Simulation summary

Within r²SCAN+rVV10, a gain peak (mostly the C-H stretch of CH bonded to two C and Ru; the lower in wavenumber of 2 such) in the infrared difference spectrum (after less before, reacting groups only, field normal to the surface, 20 cm-1 line width) of the step O-H* + Ru(EtCp)(dmpd) → O-Ru(EtCp)* + Hdmpd (dmpd = 2,4-dimethylpentadienyl) on hydroxylated (1̄11) face of monoclinic-phase HfO₂ with singly coordinated OH at 2.3 nm⁻² and bridging OH at 2.3 nm⁻² (1.3 nm² cell) (remark: not checked against measurements; the product may have lower forms) is found to have an increase in infrared intensity per cell (equivalent single line of the same height) of 1.2 km/mol.

Within r²SCAN+rVV10, the reaction O-H* + O-Mn(EtCp)* → (O)2Mn* + EtCpH (later ligand exchange; following O-H* + Mn(EtCp)2 → O-Mn(EtCp)* + EtCpH; the grafted Mn is bonded to one O and one OH of the surface) on amorphous SiO₂ with a surface OH concentration of 4.1 per nm² (1.45 nm² cell) (remark: this method missed its lab check on barriers; one patch of a glass that a learned potential made; the reference surface isn't in its lowest form) is found to have an E_act, measured from the start of the reaction coordinate of 0.37 eV, an energy barrier of the reverse surface reaction, from adsorbed products of 0.64 eV and an overall reaction barrier, maximum energy rise from any state to a subsequent state, including product desorption of 1.33 eV.